Task: estimate the PBEsol ΔSCF on r²SCAN+rVV10 geometries result for a surface O atom (bonded to Si, and to Zr of the adsorbate; 0.3 Å below the adsorbate-free surface's top heavy atom) beside the adsorbed product of the step O-ZrCl3* + H2O → O-ZrCl2(OH)* + HCl (earlier: ZrCl4 binds at O-H and loses Cl as HCl) on hydroxylated α-cristobalite SiO<sub>2</sub>(101) (single silanols, 4.9 OH/nm²) (adsorbed at a surface density of 0.61 × 10¹⁴ per cm²) (remark: its lab check passed, but had no case like this; the product may have lower forms).
Answer: binding energy E<sub>b</sub> of the oxygen 1s level with respect to the vacuum level of the surface without adsorbates (calibrated to one measured line) 536.99 eV and oxygen 1s core-electron binding energy shift (ΔCEBE) from the same level in the substrate -0.96 eV

Q: What does PBEsol ΔSCF on r²SCAN+rVV10 geometries give for a surface O atom (bonded to H and Hf, and to Ru of the adsorbate; accepting an H bond from O; 0.1 Å above the adsorbate-free surface's top heavy atom) beside the adsorbed product of the step Ru(chd)(CO)3 → Ru(chd)(CO)2* + CO (chd = 1,3-cyclohexadiene) on hydroxylated monoclinic HfO2(-111), with 2.3 terminal OH and 2.3 bridging OH per nm² (coverage 0.76 per nm²) (remark: its lab check passed, but had no case like this; the product may have lower forms)?
A: The binding energy E<sub>b</sub> of the oxygen 1s level with respect to the vacuum level of the surface without adsorbates (calibrated to one measured line) is 536.39 eV and the oxygen 1s core-electron binding energy shift (ΔCEBE) from the same level in the substrate is 1.04 eV.

Q: What does PBEsol ΔSCF on r²SCAN+rVV10 geometries give for a surface O atom (bonded to H and 3 Al; 0.1 Å below the adsorbate-free surface's top heavy atom) beside reacted H2S (split into SH (on Al) and H (on O)) on bare (0001) surface of α-Al<sub>2</sub>O<sub>3</sub> (adsorbed at a surface density of 0.73 × 10¹⁴ per cm²) (remark: its lab check passed, but had no case like this; other products may be lower)?
A: The binding energy E<sub>b</sub> of the oxygen 1s level with respect to the vacuum level of the surface without adsorbates (calibrated to one measured line) is 537.81 eV and the oxygen 1s core-electron binding energy shift (ΔCEBE) from the same level in the substrate is 2.35 eV.

Task: estimate the HSE06 ΔSCF on r²SCAN+rVV10 geometries result for a surface O atom (bonded to 2 Ga, and to Ti of the adsorbate; 0.2 Å below the adsorbate-free surface's top heavy atom) beside intact adsorbed Ti(NMe2)4 on bare, unpassivated amorphous InGaZnO<sub>4</sub> (adsorbed at a surface density of 0.86 × 10¹⁴ per cm²) (remark: its lab check passed, but had no case like this; one small patch, and a learned potential made the glass; at best metastable, as a reacted form is lower).
Answer: binding energy E<sub>b</sub> of the oxygen 1s level with respect to the vacuum level of the surface without adsorbates (calibrated to one measured line) 535.94 eV and oxygen 1s core-electron binding energy shift (ΔCEBE) from the same level in the substrate -0.10 eV